Simulation summary

[HSE] RuIr3 in Pm-3m, on the lattice of ZrIr3: N(E) within ~0.2 eV of E_F = 0.723 states/eV per atom, Fermi-surface average of v_F = 8.075 10⁵ m/s
[MACE-MPA-0 (machine-learned potential)] HgCdSSe in P3m1, trigonal, -2.4% biaxial strain in (0001), no Poisson relaxation: lowest optical-branch frequency at the BZ center (negative for an imaginary mode) = 26.35 cm^-1
[r2SCAN+D3(BJ)] V5S4Se6 in P3m1, trigonal, -1.2% strain applied along the [1-100] axis: mean lateral strain ε_lat = 0.269 %
[GGA-PBEsol] Mg3CdO4 in Pmmm: heat of formation = -2.31 eV atom⁻¹
[AM05] Al2NiS4 in C2/m, monoclinic: volume per atom = 15.9 Å³ per atom
[optB88-vdW] L12 PtFe3 in Pm-3m, cubic, +4.5% [110] uniaxial strain, lateral dimensions fixed (remark: doubtful: the cells may differ in a second way, such as a distortion that only some of them made, so their differences needn't come from the stated change): N(E) within ~0.2 eV of E_F = 1.141 states/eV per atom
[LDA] BiSn3Cu4Ba2 in P-4m2, tetragonal: heat of formation = -0.36 eV atom⁻¹
[LDA] Pt4Cr in P-1, triclinic: N(E) within ~0.4 eV of E_F = 1.212 states/eV per atom, maximum local spin moment = 2.227 μ_B
[OFR2] Mo3S4Se2 in Cm, monoclinic, +3% biaxial strain in (001), no Poisson relaxation: theoretical minimum direct band gap = 1.348 eV
[LDA] C3H9ClSi in P21/m, monoclinic: theoretical VBM–CBM gap = 5.66 eV
[WC] ZnPdSc2 in Fm-3m, cubic: N(E) within ~0.2 eV of E_F = 0.639 states/eV per atom, Fermi-surface average of v_F = 4.533 10⁵ m/s
[r2SCAN+D3(BJ)] In2Ga2S3Se in R3m: orientationally averaged effective hole mass (harmonic average) = 0.413 m_0
[GGA-PBEsol] Cs3In3As2 in R-3m: volume per atom = 33.4 Å³ per atom
[LDA] fcc nickel, +1.5% biaxial strain in (110), no Poisson relaxation: net spin moment = 0.58 μ_B/atom [observed: unstrained Ni (Fm-3m): saturation moment per atom = 0.6 μB (bulk value)]
[HSE] HfGeO4 in I41/a: strong-absorption onset (α = 10 μm⁻¹) = 6.584 eV, 589 nm reflectivity = 10.97 %, refractive index at a wavelength of 589 nm = 1.990, imaginary part of the refractive index at 589 nm = 0.000, refractive index at a wavelength of 193 nm = 2.534, imaginary part of the refractive index at 193 nm = 0.038
[HSE] USbTe in P4/nmm (remark: doubtful: it includes the strain energy of another functional's geometry): heat of formation = -1.11 eV atom⁻¹
[PBEsol+DMFT] SnV6Si in Pm-3, cubic: largest local d moment surviving at long times in the paramagnet = 0.336 μ_B, largest instantaneous d-shell moment m_inst = 1.906 μ_B, quasiparticle mass enhancement factor m*/m_b = 1.343
[GGA-PBEsol] Pd8Ta in I4/mmm, tetragonal: lowest optical-branch frequency at the BZ center (negative for an imaginary mode) = 113.6 cm^-1
[GGA-PBEsol] MoRu6 in C2/m, -1.6% biaxial strain in the (001) plane: N(E) within ~0.2 eV of E_F = 1.022 states/eV per atom, strain energy per atom = 13.22 meV per atom, mean in-plane stress σ_∥ (positive = tensile) = -9.618 GPa
[GAM] Hf2AgCuK2S6 in Amm2, orthorhombic: theoretical minimum direct band gap = 1.082 eV
[r2SCAN+D3(BJ)] Ga4In2SeS5 in Cm, monoclinic, sheared by +1.8% between the [010] and [100] axes: orientationally averaged effective hole mass (harmonic average) = 0.402 m_0, strain energy per atom = 0.411 meV per atom, shear stress σ_s = 0.306 GPa
[r²SCAN] Al2InB2Sb4P in Imm2, orthorhombic: theoretical VBM–CBM gap = 0.65 eV
[r²SCAN] Ru5Al4 in I4/mmm, tetragonal (remark: doubtful): N(E) within ~0.2 eV of E_F = 0.694 states/eV per atom
[GGA-PBEsol] NbW in R-3m, rhombohedral: heat of formation = 0.43 eV atom⁻¹